HISS gives a Si dangling bond (backed by three C) with added H near the interface of SiO2 on 4H-SiC(1-100) (0.4 Å into the 4H-SiC from interface 2) (remark: one site in one model; shallow levels aren't counted; a lower structure may be missing; the defect moves or rebonds away from this site) a stable charge state at the VBM of 4H-SiC of 1 e and a stable charge state for EF at the 4H-SiC conduction band minimum of 0.00 e.